crystal & system & method & remark & dispersion (1 s.d.) of gallium 2p core-level shifts among the 13 such sites occupied by gallium [eV] & dispersion (1 s.d.) of zinc 2p core-level shifts among the 7 such sites occupied by zinc [eV] \\
\hline
amorphous InGaZnO4 of low density (5.24 g/cm³) & nearest metal to an H on metal at an O vacancy holding one H (charge +1) & r2SCAN ΔSCF & not checked against measurements; a learned potential made the glass; some sites aren't minima in HSE06; some sites include a lasting rearrangement of the glass & 0.24 & 0.28 \\